First-principles data

pristine (010) facet of Pnma NiSi (smallest lattice constant b), surface Ni atom (bonded to 5 Si, and to I of the adsorbate; level with the adsorbate-free surface's top heavy atom) beside reacted SiH2I2 (split into SiH2 (on Ni and Si), I (on Ni) and I (on Si)), adsorption density 0.89 nm⁻²; r²SCAN ΔSCF on r²SCAN+rVV10 geometries (remark: its lab check passed, but had no case like this; the thin slab distorts; the surface is metastable, as it has a lower form; its calibration, in a metal, may not carry over; other products may be lower); core-level Ni 2p3/2 binding energy (from the Fermi level, calibrated to one measured line) 852.67 eV
bare NiAl(110), surface Ni atom (bonded to 6 Al and 4 Ni, and to Al of the adsorbate; 0.2 Å below the adsorbate-free surface's top heavy atom) beside intact adsorbed AlCl3, coverage 1.08 per nm²; r²SCAN ΔSCF on r²SCAN+rVV10 geometries (remark: its lab check passed, but had no case like this); core-level Ni 2p3/2 binding energy (from the Fermi level, calibrated to one measured line) 853.25 eV; core-level Ni 2p3/2 binding-energy shift (relative to the substrate's own line) 0.37 eV; initial-state part of the Ni 2p3/2 shift (relative to the substrate's own line) 0.32 eV; final-state (screening) part of the Ni 2p3/2 shift (relative to the substrate's own line) 0.05 eV